Calculated properties

r2SCAN+rVV10 gives a sheet of Mo2S2SeTe an optical absorption of the free-standing film at λ = 589 nm of 7.374 % and an optical absorption of the free-standing film at λ = 193 nm of 14.33 %.
sX-LDA gives a sheet of ordered SnSe0.5Te0.5 an optical absorption of the free-standing film at λ = 589 nm of 24.18 % and an optical absorption of the free-standing film at λ = 193 nm of 7.664 %.